Computed values

PBE0 gives Hg3SSe2 (P3m1, No. 156) (-0.8% strain applied along the [11-20] axis) (remark: doubtful: the k-mesh, or the interpolation on it, may be too coarse) a calculated minimum direct energy gap of 0.550 eV.
hybrid DFT (HSE06) predicts that Hg3MgS2Se2 (R3m, No. 160) has a calculated VBM–CBM gap of 0.46 eV.
HSE06+D3(BJ) predicts that Ga3TeSe2 (Cm) (+1% biaxial strain in the (001) plane, other dimensions held) has a calculated VBM–CBM gap of 1.36 eV.
PET-OMat-S (machine-learned potential) predicts that LaIrCu (P-6m2) has an elastic tensor component C44 of 22.76 GPa, a ν (Hill average) of 0.406, a v_L (polycrystal) of 3.380 km s⁻¹, an aggregate shear-wave velocity V_S of 1.346 km s⁻¹ and a Debye temperature from elastic constants of 164.0 K.
hybrid DFT (HSE06) predicts that Sc3Na2RbS6 (Cm, No. 8) has a volume per atom of 22.1 Å^3/atom.
DFT (LDA) gives NiS (Fm-3m) a density of states N(E) averaged over approximately E_F ± 0.2 eV of 0.622 states/eV per atom, an average Fermi velocity of 7.211 10⁵ m/s and an energy relative to the R3m phase of 161.1 meV atom⁻¹.
hybrid DFT (HSE06) predicts that Sc2NbZn (P4/mmm) (on the lattice of Sc2ZrZn) has a minimum optical phonon frequency ω_min at the Γ point (imaginary modes negative) of 117.7 cm⁻¹.
PET-MAD-S 1.6 (machine-learned potential) predicts that Y2Ga2Al3As7 (R3m) (remark: without LO-TO splitting) has an ω_max(Γ) of 370 cm⁻¹.